Calculated properties

| Compound | Case | Functional | Remark | Segregation energy from the film's middle (negative if favorable) [eV per Y] |
|---|---|---|---|---|
| t-ZrO$_2$ (101) slab in vacuum (P42/nmc, 6 cation layers) | indexed on a 3.6 × 3.6 × 5.2 Å cell, with 2 H2O taken up on each face, doped with 2 Y for Zr and 1 O vacancy per 45 Å² cell, dopants in the outermost cation layer | one-shot HSE06 on r2SCAN+rVV10 orbitals and geometries | the same calculation in r2SCAN+rVV10 missed its lab check | -0.575 |
| polar o-phase (Pca21) HfO$_2$ (111) film with 6 layers of metal ions and vacuum on both sides | polar along c, 1×2 in-plane supercell, 2 ion pairs adsorbed (OH⁻ on the positive side, H⁺ on the negative side), 2 substitutional yttrium on hafnium sites and 1 oxygen vacancy per 90 Å² supercell, dopants in the cation plane nearest the negative polar surface | r2SCAN on r2SCAN+rVV10 geometries | the same calculation in r2SCAN+rVV10 missed its lab check | -1.306 |
| a free-standing (001) film of 6 cation layers cut from antipolar orthorhombic (Pbca) Hf0.5Zr0.5O2 | indexed on a 10.0 × 5.2 × 5.1 Å cell, Hf and Zr in alternate planes, bare, doped with 2 Y for Hf and 1 O vacancy per 53 Å² cell, dopants in the second cation layer | one-shot HSE06 on r2SCAN+rVV10 orbitals and geometries | the same calculation in r2SCAN+rVV10 missed its lab check; includes a lasting rearrangement of the host; includes a rearrangement of a face with the dopants in the middle | -0.507 |